DFT results

compound; space group; case; theory; remark; result
AgF6Fr2K; Fm-3m; neutral V_F, 30-atom supercell; DFT (PBEsol); -; density of states within about 0.4 eV of the Fermi energy 0.477 states/eV per atom
Cs2IrOCl5; Cmcm; (001) surface, 4.3 Å film; DFT (PBEsol); -; surface energy per unit area 0.09 J/m2
As2Sn2Te5; P-3m1; I_Te (next to 3 As), site fraction 1/20; rVV10; -; energy of substitution -0.25 eV
LaLu3Ni4Sn2; Amm2; -; MS0; doubtful: it includes the strain energy of another functional's geometry; formation energy from the elements -0.56 eV/atom
SnTiV2; P42/mmc; neutral vanadium-on-titanium antisite defect, 32-atom cell, chemical potentials of the pure elements; hybrid DFT (HSE06); doubtful: it includes the strain energy of another functional's geometry; E_form -0.30 eV
MgPt2SrZn; I-4m2; Ca_Sr, site fraction 1/5; DFT (PBEsol); -; density of states within about 0.4 eV of the Fermi energy 0.350 states/eV per atom
marcasite-type NiSe2; Pnnm; (100) surface, 12.1 Å film; DFT (r2SCAN); -; work function φ 5.10 eV
Mg3Be3NiO8; C2/m; -; SCAN; doubtful; electron effective mass m* 0.92 mₑ
CdGeNa2O4; I-4; -; DFT (r2SCAN); -; compression modulus 71 GPa
Ag2InZr (110) surface; Fm-3m; 4.7 Å thick film; rev-vdW-DF2; -; density of states within about 0.2 eV of the Fermi energy 0.816 states/eV per atom
CaN2Ta (11-20) surface; R-3m; 9.4 Å thick film; hybrid DFT (HSE06); -; density of states within about 0.2 eV of the Fermi energy 0.147 states/eV per atom
akimotoite (MgSiO3); R-3; Ti substituting for Si, 1 in 14; DFT (r2SCAN); -; "unit-cell edge length a 4.757 Å; c-axis length 13.58 Å; mean dopant-site bond length (CN = 6) 1.937 Å; volumetric strain based on volume per atom 1.244 %"
HgMgO2 (001) surface; C2/c; 10.7 Å thick film; MACE-MPA-0 (machine-learned potential); -; surface energy per unit area 0.28 J/m2
ScIn2N3; P-3m1; (10-10) surface, 8.5 Å film; DFT-LDA; doubtful: it includes the strain energy of another functional's geometry; surface energy per unit area 2.84 J/m2
Cd2Hg3S3Se2; Imm2; As substituting for Se (site 2 of 2), 1 in 6; TM; -; calculated E_LUMO − E_HOMO 0.000 eV
In2GaAl5As8; Pm; Ge substituting for Al (site 5 of 5), 1 in 10; DFT (r2SCAN); -; "unit-cell edge length a 7.081 Å; cell parameter along the b axis 4.122 Å; c-axis length 13.53 Å; mean dopant-site bond length (CN = 4) 2.506 Å; volumetric strain based on volume per atom 0.724 %"
AgAu2GeSr; Imm2; -; DFT (r2SCAN); -; V/N 22.2 Å3/atom
MnTaTi2 (110) surface; P4/mmm; 8.4 Å thick film; DFT (PBEsol); -; surface energy per unit area 2.37 J/m2
O6PtRa2Sc; Fm-3m; Ir_Pt, site fraction 1/4; DFT (r2SCAN); -; "unit-cell edge length a 8.260 Å; mean dopant-site bond length (CN = 6) 1.950 Å; volumetric strain based on volume per atom 0.006 %"
AlPd2; -; (001)-oriented slab, thickness: approx. 15 Å; vdW-DF3-opt1; -; work function φ 5.07 eV
Al2As5BIn2 (11-20) surface; R3m; 8.0 Å thick film; HISS; -; conduction band minimum below the vacuum level 3.83 eV
GeRh2; -; (100)-oriented slab, about 11 Å thick, with gold in place of the outermost rhodium; DFT (r2SCAN); -; work function φ 4.51 eV
GaAlBN3; Cmc21; neutral N interstitial, 24-atom cell; DFT (PBEsol); -; "M_tot per cell 1 μ_B; maximum local spin moment 0.219 μ_B"
Ni3Pt; I4/mmm; -; SevenNet-l3i5 (machine-learned potential); -; V/N 12.1 Å3/atom
Sc5Si6; P2/m; Ti_Sc (site 2 of 3), site fraction 1/20; DFT-LDA; -; density of states within about 0.4 eV of the Fermi energy 0.461 states/eV per atom
CCeCr2Si2; P4/mmm; neutral Cr_Si, 24-atom supercell; HSE03; -; density of states within about 0.4 eV of the Fermi energy 0.696 states/eV per atom
Ga6SSeTe4; Cm; 2D sheet, 1L; HSE12; -; electron effective mass m* 0.34 mₑ
Ga2GeMgO6 (100) surface; C2/c; 8.3 Å thick film; HSEsol; -; calculated band gap 4.29 eV
Al3Hf3Rh2; P-62m; -; DFT (r2SCAN); -; "unit-cell edge length a 7.142 Å; c-axis length 3.250 Å"
perovskite CrInO3 (100) surface; -; 10.7 Å thick film; HISS; not the ground state; calculated band gap 3.29 eV
GePSbZn; I212121; -; hybrid DFT (HSE06); doubtful; electron effective mass m* 0.08 mₑ
BrHNa2O; P21/m; -; MACE-MPA-0+D3(BJ) (machine-learned potential); without LO-TO splitting; highest optical phonon frequency at Γ 3630 cm-1